r²SCAN on HSE06 geometries predicts that the complex formed by a lithium substitutional on magnesium and a hydrogen interstitial defect in B1 magnesium oxide (charge -1, spin 1/2, about C3v symmetry, nucleus: Mg with 1 H at 1.97 Å and 6 O at 2.10 to 2.14 Å, 1.97 Å from the atom with the most spin, mean of 3 alike) (remark: this charge is never the stable one) has a ²⁵Mg quadrupolar coupling constant CQ of 0.91 MHz and an integrated spin magnetization in the atom's Voronoi volume of -0.001 electrons.